First-principles data

Compound	Space group	Method	Remark	Electronic DOS in a window of about ±0.4 eV centered on the Fermi energy [states/eV per atom]
ThAsS	P4/nmm	MS2	doubtful	0.382